Task: estimate the r2SCAN+rVV10 result for In on Ge's site in Ge4SeS3 in P-1 (an ordered alloy, on the 2i site with 3 S neighbours at a mean 2.44 Å).
Answer: nearest-neighbour distance dNN of In (neighbour: S), charge -1 2.74 Å and magnitude of the In displacement from its lattice site for defect charge -1 0.31 Å